Task: estimate the G0W0 from r²SCAN, with spin-orbit coupling where it matters, averaged at 300 K, over all directions result for wurtzite GaN [P63mc] (start: r²SCAN, carriers: holes).
Answer: average hole effective mass (G0W0) 1.49 m_e
As measured, it has a hole mass of 0.6 m_e (300 K).